Simulation summary

Calculations on KHg2Cl5 in Immm with r2SCAN+D4 (remark: doubtful: it includes the strain energy of another functional's geometry) yield a formation energy per atom of -1.07 eV atom⁻¹.